Crystal; System; Theory; Wiberg bond order (WBO) of the tantalum–oxygen bond to the leaving group; IAO-derived charge of the tantalum center [e]; net atomic charge of the leaving O from IAO population analysis [e]; Wiberg bond order (WBO) of the new tantalum–fluorine bond
first-formed intermediate in the aqueous reaction of HF2⁻ with the Ta2O5 model cluster TaO(OH)2-OTaO(OH)2 that breaks the tantalum–oxygen bond; "4 further explicit waters, etchant at 1 mol/L, a path on which the metal first binds the new group; at this point: with the bond whole and a new group other than water on the metal"; ωB97M-V/SMD//B3LYP-D4; 0.85; 2.01; -0.81; 0.58